{"compound": "a free-standing (100) film of 6 cation layers cut from monoclinic (P21/c) ZrO2", "system": "with 1 × (3 O replaced by 2 N) on each face per 28 Å² cell", "method": "r2SCAN+rVV10", "remark": "not checked against measurements", "surface energy (mean of both faces, relative to the crystal and free NH3 and H2O at 0 K) [J m⁻²]": 4.87, "energy with respect to the bulk monoclinic (P21/c) phase and isolated NH3 and H2O molecules at 0 K [meV per cation]": 1403.0, "E_sub per 2 N replacing 3 O (bare film reference, NH3 source, H2O by-product, negative if favorable) [eV]": 5.046, "absolute vacuum-level difference between the two surfaces [eV]": 0.00, "ionisation potential shift relative to the clean slab (measured from the bulk valence band maximum, averaged over the two faces) [eV]": -1.86}
{"compound": "CHCC(C)CHCHC* dissociation into CHCCCHCHC* and C* on Ir(211)", "method": "harmonic transition-state theory on rev-vdW-DF2", "remark": "this method missed its lab check on barriers; a much lower path may exist", "log10 of the rate constant of the forward reaction in s⁻¹ at 200 °C": -3.3, "log10 of the rate constant of the forward reaction in s⁻¹ at 300 °C": -0.4, "log10 of the rate constant of the forward reaction in s⁻¹ at 400 °C": 1.6, "log10 of the reverse rate constant in s⁻¹ at 300 °C, per site at unit coverages": -2.2}
{"compound": "clean (0001) facet of Ru", "system": "HfCl4 adsorbed on a full inhibitor layer of diethyl sulfide (bound by Et2S → C2H5S* + C2H5*; 2.5 per nm²), 1.57 nm² cell", "method": "transition-state theory on r2SCAN+rVV10", "remark": "not checked against measurements; the inhibitors move aside, over an unknown barrier; with estimated vibrations", "Arrhenius activation energy Ea,des for desorption of the intact molecule, T = 250 °C [eV]": 1.65, "log10 of the desorption prefactor of the molecularly adsorbed species in s⁻¹ at 250 °C": 17.6, "log10 of the rate constant for non-dissociative desorption in s⁻¹ at 150 °C": -2.1, "log10 of the rate constant for non-dissociative desorption in s⁻¹ at 250 °C": 1.7, "log10 of the rate constant for non-dissociative desorption in s⁻¹ at 350 °C": 4.2}
{"compound": "a free-standing (101) film of 6 cation layers cut from rutile (P42/mnm) GeO2", "system": "2×1 cell, with 1 H2O taken up on each face per 46 Å² cell", "method": "r2SCAN+rVV10", "remark": "not checked against measurements", "cation layer 1–2 spacing change vs. bulk (layer 1 at surface, avg. of both sides) [%]": -0.9, "cation layer 2–3 spacing change vs. bulk (layer 1 at surface, avg. of both sides) [%]": 0.5, "cation layer 3–4 spacing change vs. bulk (layer 1 at surface, avg. of both sides) [%]": -0.1}